HSE06 predicts that Au2 Nb1 Zr5 (P-4m2, no. 115) has a formation energy of -0.31 eV atom⁻¹.
HSE06 predicts that Ga1 In1 Li2 S4 (I-4, no. 82) has a formation energy of -1.12 eV atom⁻¹.